Calculated properties

Within vdW-DF3-opt2, Sb2Te2S (R-3m) is found to have a magnetic moment of 0.00 μ_B/atom.

Li10Hg2S7 (Fmm2) was studied in HSEsol, where its magnetic moment equals 0.00 μ_B/atom.

Within r2SCAN+U, BaMgVF6 (P21/c) is found to have a magnetic moment of 0.00 μ_B/atom.

Ti₂Sb (I4/mmm, tetragonal) was studied in r2SCAN meta-GGA, where its magnetic moment equals 0.00 μ_B/atom.

Within r2SCAN meta-GGA, La₃NiInS₇ (P6₃, hexagonal) (remark: the magnetic order is undecided) is found to have a magnetic moment of 0.17 μ_B/atom.

Ti₂NbAl₂ (P2₁/m, monoclinic) was studied in r2SCAN meta-GGA, where its magnetic moment equals 0.00 μ_B/atom.

CaFeO3 (R-3c) was studied in r2SCAN+U, where its magnetic moment equals 0.80 μ_B/atom.

ZrV2S5 (C2) was studied in r2SCAN+rVV10, where its magnetic moment equals 0.00 μ_B/atom.